Computed values

Within HSE06, Si on Hf's site near the interface of monoclinic HfO2(001) on amorphous SiO2 (in monoclinic HfO2, 0.4 Å from interface 2, at a 7-O coordinated site) (remark: one site in one model; a metastable level; includes a wider rearrangement of the stack; involves a charge at which the stack's own anions bond to each other; this method missed its lab check) is found to have a trap level E_t(+2/+1) above E_V of monoclinic HfO2 of 1.60 eV, a (+2/+1) trap depth below the conduction band of monoclinic HfO2 (E_C − E_T) of 4.08 eV, an ε(+2/+1) − E_VBM, a-SiO2 of 2.21 eV and a trap depth below the conduction band of amorphous SiO2, +2/+1 transition of 5.26 eV.